Simulation summary

Q: What does PET-OMat-S (machine-learned potential) give for ScTi₃Si₂ (#42) (remark: without LO-TO splitting)?
A: The highest zone-center phonon is 392 cm-1.

Task: estimate the MACE-MPA-0 (machine-learned potential) result for Ta₅Fe (#65) (remark: without LO-TO splitting).
Answer: highest zone-center phonon 196 cm-1

Task: estimate the PET-OMAD-S (machine-learned potential) result for Sc₂InTe (#160) (remark: without LO-TO splitting).
Answer: highest zone-center phonon 240 cm-1

Q: What does rVV10 give for HfNbSnS₆ (#146) (remark: without LO-TO splitting)?
A: The highest zone-center phonon is 338 cm-1.

Task: estimate the MACE-MPA-0 (machine-learned potential) result for CuAg (Pmma) (remark: without LO-TO splitting).
Answer: highest zone-center phonon 181 cm-1

Q: What does PET-MAD-S 1.6+D3(BJ) (machine-learned potential) give for C₇H₇NO₃S (#2) (at 6 gigapascals) (remark: without LO-TO splitting)?
A: The highest zone-center phonon is 3276 cm-1.

Q: What does MACE-MPA-0 (machine-learned potential) give for GaBiS₂ (#166) (remark: without LO-TO splitting)?
A: The highest zone-center phonon is 220 cm-1.

Task: estimate the r²SCAN result for a two-dimensional structure of TaSSe (uniaxial ε = +1% along the shortest lattice translation) (remark: without LO-TO splitting).
Answer: highest zone-center phonon 364 cm-1

Task: estimate the PET-MAD-S 1.6 (machine-learned potential) result for RaAg₂SiS₄ (#23) (remark: doubtful: it relaxed to a cell whose proportions differ from the given one's by over 8%; without LO-TO splitting).
Answer: highest zone-center phonon 485 cm-1

Task: estimate the PET-OMAD-S (machine-learned potential) result for BaNbAs2 (R-3m) (remark: without LO-TO splitting).
Answer: highest zone-center phonon 225 cm-1

Q: What does r²SCAN give for Y₃Tl (#221) (+1.5% (111) biaxial strain) (remark: without LO-TO splitting)?
A: The highest zone-center phonon is 168 cm-1.

Q: What does BLYP+D3(BJ) give for Zn₃SSeTe (#44) (remark: without LO-TO splitting)?
A: The highest zone-center phonon is 295 cm-1.

Task: estimate the PET-OMat-S (machine-learned potential) result for Mn4GeTe5 (R-3m) (remark: not the ground state; without LO-TO splitting).
Answer: highest zone-center phonon 171 cm-1

Task: estimate the r²SCAN result for Gd₂Au₂In (#127) (remark: without LO-TO splitting).
Answer: highest zone-center phonon 139 cm-1

Task: estimate the MACE-MPA-0 (machine-learned potential) result for Sc5SeTe4 (R-3m) (remark: without LO-TO splitting).
Answer: highest zone-center phonon 196 cm-1

Task: estimate the SevenNet-0 (machine-learned potential) result for VAg₃ (#221) (remark: without LO-TO splitting).
Answer: highest zone-center phonon 216 cm-1

Q: What does rVV10 give for C₅H₄N₂O₃Se₂ (#2) (remark: without LO-TO splitting)?
A: The highest zone-center phonon is 3459 cm-1.

Task: estimate the PET-OMat-S (machine-learned potential) result for RuAgCo2Al4 (I4/mmm) (remark: without LO-TO splitting).
Answer: highest zone-center phonon 351 cm-1

Task: estimate the HSE result for CrCu₇ (#225) (remark: without LO-TO splitting).
Answer: highest zone-center phonon 269 cm-1

Task: estimate the PET-OMat-S (machine-learned potential) result for Co₇Ge (#225) (remark: without LO-TO splitting).
Answer: highest zone-center phonon 275 cm-1

Q: What does r²SCAN give for MgPbZn₂Se₂S₂ (#8) (remark: without LO-TO splitting)?
A: The highest zone-center phonon is 322 cm-1.

Q: What does r²SCAN give for ScAlSi2 (P-3m1) (remark: without LO-TO splitting)?
A: The highest zone-center phonon is 432 cm-1.

Task: estimate the rVV10 result for Ta₄Se₃S₅ (#160) (remark: without LO-TO splitting).
Answer: highest zone-center phonon 344 cm-1

Task: estimate the r2SCAN+rVV10 result for C₁₀H₁₄FeN₄O₁₂ (#2) (remark: without LO-TO splitting).
Answer: highest zone-center phonon 3671 cm-1